Simulation summary

Formula  Symmetry  Case  Theory  Remark  Result
ε-indium monoselenide  -  +1.6% uniaxial strain along [0001]  r²SCAN+D3(BJ)  -  energy relative to the unstrained cell 0.600 meV/atom; uniaxial stress, positive in tension 0.382 GPa
NaBaLaBr<sub>6</sub>  P3  -  evGW@r²SCAN  -  calculated band gap 7.07 eV
ZrZn<sub>7</sub>  Fm-3m  -  hybrid DFT (HSE06)  -  lowest optical phonon at the zone centre (negative if imaginary) 27.95 cm⁻¹
TiIr  Pmma  -  DFT-PBEsol  -  formation energy -0.82 eV/atom
CuCd2Zn3O6  R3  -  DFT-PBEsol  without LO-TO splitting  highest zone-center phonon 508 cm-1
zinc-blende MgSe  F-43m  -1.2% biaxial strain in the (001) plane  DFT (r2SCAN)  without LO-TO splitting  highest zone-center phonon 281 cm-1
Cs<sub>3</sub>F<sub>2</sub>Cl  P-3m1  -  DFT-PBEsol  without LO-TO splitting  highest zone-center phonon 203 cm-1
epsilon-ditungsten carbide  -  -  LAK  -  volume 12.8 Å³/atom
TaPtSe<sub>3</sub>Te  Cm  -2.4% biaxial strain in the (100) plane  HSE06+D3(BJ)  -  calculated band gap 0.00 eV
barium lanthanum ruthenium oxide (Ba2LaRuO6)  P-1  at 16 GPa  B3PW91  not the ground state  magnetic moment 0.30 μB/atom
Cd<sub>3</sub>FeCu<sub>2</sub>O<sub>6</sub>  C2/m  -  PET-OMat-S (machine-learned potential)  -  volume 12.2 Å³/atom
Y<sub>2</sub>TiNbGe<sub>2</sub>  P-4m2  -  HISS  -  calculated band gap 0.00 eV
InTeS  Cmcm  at 1.5 GPa  hybrid DFT (HSE06)  without LO-TO splitting  highest zone-center phonon 257 cm-1
lithium tetraselenophosphate  P-43m  -  DFT (r2SCAN)  -  formation energy -0.91 eV/atom
Mg<sub>2</sub>ZnO<sub>3</sub>  I4/mmm  -1.6% uniaxial strain along [001]  AM05  -  volume 9.5 Å³/atom
VInF3  Pm-3m  -2% biaxial strain in the (111) plane  PBE0  -  volume 14.6 Å³/atom